Calculated properties

compound  system  theory  remark  result
a-SiO₂ with an OH site density of 4.1 sites/nm²  reaction O-H* + HfCpCl3 → O-HfCl3* + CpH (HfCpCl3 = trichloro(cyclopentadienyl)hafnium), 1.45 nm² supercell  HSE06-D3(BJ)//r2SCAN+rVV10  r2SCAN+rVV10 missed its lab check on barriers; one patch of a glass that a learned potential made; the adsorbed and transition states count from slightly different forms of the surface; the reference surface relaxed to a lower form; the slab has a lower form  energy barrier with respect to the adsorbed state 1.19 eV
H-terminated Si(111) (one H per surface Si atom)  etch step (*Si)3Si• + NF3(g) → (*Si)3SiF + NF2(g) (the dangling bond taking F from NF3), 1.15 nm² surface cell  HSE06-D3(BJ)//r2SCAN+rVV10 with a ωB97M-V cluster correction  r2SCAN+rVV10 missed its lab check on barriers; semilocal DFT tends to lower or remove radicals' barriers  reaction barrier measured from the adsorbed initial state 0.36 eV; saddle-point energy relative to the separated-reactant asymptote 0.24 eV; reverse barrier from the adsorbed products 3.67 eV; overall energy barrier (largest increase from any state to a subsequent one, including desorption) 0.36 eV